Simulation summary

DFT-HSE06 gives Cd2HgZn3O6 (space group No. 156) an E_form of -1.08 eV atom⁻¹.